Calculations on PdPtGeSi [Pm] (1 + 1 superlattice) with DFT-PBE (remark: doubtful: it includes the strain energy of another functional's geometry) yield a formation energy of -0.53 eV/atom. With SevenNet-l3i5 (machine-learned potential), we obtain for Y2AlN3 [Immm] a formation energy of -1.33 eV/atom. Calculations on Mn₃Sn₂V₃ [No. 187] with DFT-r2SCAN (remark: doubtful: it includes the strain energy of another functional's geometry) yield a formation energy of 0.06 eV/atom. With BLYP+D3(BJ), we obtain for In2Al2As2BiSb [Pmm2] (2 + 2 superlattice) a formation energy of -0.20 eV/atom. With WC, we obtain for Al₁₀NbW [No. 150] ((2,2) superlattice) (remark: doubtful: it includes the strain energy of another functional's geometry) a formation energy of -0.19 eV/atom. With MACE-MPA-0 (machine-learned potential), we obtain for ThCr2Si2-type Co₂P₂Sr a formation energy of -0.86 eV/atom. With MACE-MPA-0 (machine-learned potential), we obtain for NiPdPtSi₄Ti [No. 6] ((2,2) superlattice) a formation energy of -0.52 eV/atom. With DFT-r2SCAN, we obtain for CdHgSe₂Te₂Zn₂ [No. 7] ((2,2) superlattice) (remark: doubtful: it includes the strain energy of another functional's geometry) a formation energy of -0.55 eV/atom.